Computed values

Within PBE, CsCl-type CoGa is found to have a calculated bandgap energy of 0.00 eV.
ordered Sc₀.₅Al₀.₅N (Pmmn, #59) was studied in HSE06, where its calculated bandgap energy equals 1.98 eV.
Within GLLB-SC, a (110)-oriented surface of hawleyite (CdS) (16.5 Å film) is found to have a calculated bandgap energy of 2.65 eV. As measured, bulk CdS (sphalerite, F-43m) has a band gap of 2.42 eV (298 K).
Within PBE+D3(BJ), a two-dimensional crystal of ordered AlSe₀.₅S₀.₅ (P3m1, #156) (1 layer) is found to have a calculated bandgap energy of 2.07 eV.